First-principles data

Pd was studied in AM05 (remark: doubtful: the average over energy may be far from the value at the Fermi level itself, and can even change the other way), where its density of states within about 0.4 eV of the Fermi level equals 1.616 states/eV per atom.